compound, case, functional, remark, optical (conductivity) effective mass of electrons [m0], ω_p (unscreened) [eV]
P42/mnm phase of SnO2 containing 1.1×10²¹ tantalum atoms per cm³ in place of 4.17% of its tin atoms, "neutral dopants in a periodic supercell, undoped r2SCAN lattice parameters, without SOC", r2SCAN, the same calculation in HSE06 missed its lab check, 0.422, 1.94
P42/mnm phase of SnO2 containing 1.7×10²¹ arsenic atoms per cm³ in place of 6.25% of its tin atoms, "neutral dopants in a periodic supercell, undoped r2SCAN lattice parameters, without SOC", TASK on r²SCAN geometries, "the same calculation in HSE06 missed its lab check; the mass is rough, as the band is strongly mixed", 0.476, 2.24